Calculations on bond scission in adsorbed SiH2Cl2 yielding SiH2Cl* + Cl* on the Si/Ti-terminated (131) plane of the C54 polymorph of TiSi2 (Miller indices for a < b < c) with r²SCAN+rVV10//rev-vdW-DF2 (remark: the same calculation in rev-vdW-DF2 missed its lab check; it probably has a faster way to split) yield a forward barrier Ea,fwd, referenced to the adsorbed reactant of 0.44 eV and a transition-state energy referenced to the vapor-phase reactant of -1.22 eV.
Calculations on Al(CH3)3Cl* → Al(CH3)2Cl* + CH3* on Cu(111) with r²SCAN+rVV10//rev-vdW-DF2 (remark: the same calculation in rev-vdW-DF2 missed its lab check) yield a forward barrier Ea,fwd, referenced to the adsorbed reactant of 0.38 eV.
With optB88-vdW//rev-vdW-DF2, we obtain for the reaction CH3CH2CH* → CH3CH2C* + H* on Al/Sc-terminated Al3Sc(111) (remark: the same calculation in rev-vdW-DF2 missed its lab check) a forward barrier Ea,fwd, referenced to the adsorbed reactant of 1.28 eV.
Calculations on CHCHC* → CHC* + CH* on Rh(111) with rev-vdW-DF2 (remark: this method missed its lab check) yield a forward barrier Ea,fwd, referenced to the adsorbed reactant of 1.14 eV.
With r²SCAN+rVV10//rev-vdW-DF2, we obtain for MoF* → Mo* + F* on C-precovered Mo(110) (8.9 C/nm²) (in-plane cell area 1.12 nm²) (remark: the same calculation in rev-vdW-DF2 missed its lab check on clean surfaces' barriers; the surface itself rearranges; the layer rearranges into a higher form than its reference, and a lower one may exist; the layer has a lower arrangement that the search missed; the barrier may be too high, as the path starts above the reactants' lowest state; may include a further rebuilding of the surface; the barrier may be too low, as DFT didn't follow the whole path) a forward barrier Ea,fwd, referenced to the adsorbed reactant of 1.10 eV.
With RPBE//rev-vdW-DF2, we obtain for cleavage of fluorine from surface-bound AlClF2, with AlClF and F both staying adsorbed, on RuAl(100) terminated by aluminum a forward barrier Ea,fwd, referenced to the adsorbed reactant of 1.04 eV and a transition-state energy referenced to the vapor-phase reactant of -1.06 eV.
With RPBE//rev-vdW-DF2, we obtain for the reaction Ta(N(CH3)2)* → Ta* + N(CH3)2* on N-terminated ε-TaN(10-11) a forward barrier Ea,fwd, referenced to the adsorbed reactant of 1.33 eV.
With r²SCAN+rVV10//rev-vdW-DF2, we obtain for the reaction MoNCl2* → MoCl2* + N* on Mo/N-terminated β-Mo2N(001) (remark: the same calculation in rev-vdW-DF2 missed its lab check; the saddle has no imaginary mode on a rigid slab; an earlier saddle may be higher) a forward barrier Ea,fwd, referenced to the adsorbed reactant of 1.31 eV.
Calculations on the reaction cyclo[C(CC)CCHCCHCH]* → cyclo[C(CC)CCCCHCH]* + H* on Ru(10-11) with RPBE//rev-vdW-DF2 yield a forward barrier Ea,fwd, referenced to the adsorbed reactant of 1.06 eV.
Calculations on cleavage of fluorine from surface-bound AlF2I, with AlFI and F both staying adsorbed, on Al3Ti(110) terminated by aluminum with rev-vdW-DF2 (remark: this method missed its lab check) yield a forward barrier Ea,fwd, referenced to the adsorbed reactant of 0.63 eV and a transition-state energy referenced to the vapor-phase reactant of -1.65 eV.
Calculations on H loss from CH2OH* to give HCHO* and H* on the Si-terminated (10-11) facet of hexagonal-phase MoSi2 with RPBE//rev-vdW-DF2 (remark: the surface itself rearranges) yield a forward barrier Ea,fwd, referenced to the adsorbed reactant of 0.63 eV.
Calculations on CH2OH* dissociation to CH2* + OH* on NiSi2(111)-Si with rev-vdW-DF2 (remark: this method missed its lab check) yield a forward barrier Ea,fwd, referenced to the adsorbed reactant of 0.82 eV.
Calculations on the decomposition of adsorbed SiClN(C(CH3)(NCH3))(CH3) to adsorbed N,N'-dimethylacetamidinate and adsorbed SiCl over the Ru/Si-terminated (110) surface of RuSi in the CsCl structure (Me-amd: N,N'-dimethylacetamidinate) with RPBE//rev-vdW-DF2 yield a forward barrier Ea,fwd, referenced to the adsorbed reactant of 0.63 eV.
Calculations on the reaction Al(CH3CH(CH2)CH3)2(CH3O)* → Al(CH3CH(CH2)CH3)2* + CH3O* on Al-terminated Al3Ta(110) with RPBE//rev-vdW-DF2 (remark: a bond is so stretched that an adsorbate may be little more than its pieces) yield a forward barrier Ea,fwd, referenced to the adsorbed reactant of 0.78 eV.
With RPBE//rev-vdW-DF2, we obtain for the decomposition step of surface-bound cyclic C(CH2CH3)(SiH2)CHCHCHCH to cyclic C(CH2CH3)(SiH)CHCHCHCH plus adsorbed H on Ni/Si-terminated NiSi(111) (remark: the surface itself rearranges; a lower path, on which other bonds change too, may exist; the barrier may be too low, as DFT didn't follow the whole path) a forward barrier Ea,fwd, referenced to the adsorbed reactant of 0.33 eV.
Calculations on cleavage of hydrogen from surface-bound CH3C(CH2)NH2, with CH3C(CH)NH2 and H both staying adsorbed, on CoSi2(111) terminated by silicon with rev-vdW-DF2 (remark: this method missed its lab check) yield a forward barrier Ea,fwd, referenced to the adsorbed reactant of 0.63 eV and a transition-state energy referenced to the vapor-phase reactant of -0.53 eV.
With RPBE//rev-vdW-DF2, we obtain for the decomposition of adsorbed SiHI to adsorbed SiI and adsorbed H on silicon-terminated TiSi(210) (indexed with b < c < a) a forward barrier Ea,fwd, referenced to the adsorbed reactant of 0.44 eV.
Calculations on the reaction Al(dmap)Cl* → Al(dmap)* + Cl* on Al/Ni-terminated NiAl(110) (dmap: 1-dimethylamino-2-propoxide) with rev-vdW-DF2 (remark: this method missed its lab check; the top lies below the separated reactants or products) yield a forward barrier Ea,fwd, referenced to the adsorbed reactant of 0.66 eV.
With optB88-vdW//rev-vdW-DF2, we obtain for the reaction Ta((CH3)3CN)* → Ta* + (CH3)3CN* on Si-terminated TaSi2(10-12) (remark: the same calculation in rev-vdW-DF2 missed its lab check) a forward barrier Ea,fwd, referenced to the adsorbed reactant of 1.07 eV.
With r²SCAN+rVV10//rev-vdW-DF2, we obtain for the reaction Al(N(CH3)2)I* → AlI* + N(CH3)2* on Al-terminated θ-CuAl2(001) (remark: the same calculation in rev-vdW-DF2 missed its lab check) a forward barrier Ea,fwd, referenced to the adsorbed reactant of 1.19 eV.
Calculations on the reaction BHOCH(CH2N(CH3)2)(CH3)* → BOCH(CH2N(CH3)2)(CH3)* + H* on Ni(111) with r²SCAN+rVV10//rev-vdW-DF2 (remark: the same calculation in rev-vdW-DF2 missed its lab check) yield a forward barrier Ea,fwd, referenced to the adsorbed reactant of 0.15 eV.
Calculations on the reaction cyclo[CH2CHCHCHCHCH]* → C6H6* + H* on Ir(211) with rev-vdW-DF2 (remark: this method missed its lab check) yield a forward barrier Ea,fwd, referenced to the adsorbed reactant of 0.67 eV.